First-principles data

* a-SiO2 with an OH site density of 4.1 sites/nm², reaction O-H* + Ru(tmm)(CO)3 → O-Ru(CO)3(tmm·H)* (Ru(tmm)(CO)3 = tricarbonyl(trimethylenemethane)ruthenium) at a full inhibitor layer of CF3COOH (bound by CF3COOH + OH* → C2O2F3* + H2O; 3.4 per nm²), less one molecule per cell,, 1.45 nm² slab cell, gas phase at 10 Pa: transition-state theory on optB88-vdW//r2SCAN+rVV10 (remark: not checked against measurements; from a constrained structure, not a true saddle; one patch of a glass that a learned potential made; the product can fall back, so it assumes a further step that takes 1 s; the slab has a lower form; with estimated vibrations) log10 of the net turnover frequency in s⁻¹ at 150 °C, neglecting competing reactions -9.5, log10 of the net turnover frequency in s⁻¹ at 250 °C, neglecting competing reactions -10.4, log10 of the net turnover frequency in s⁻¹ at 350 °C, neglecting competing reactions -11.1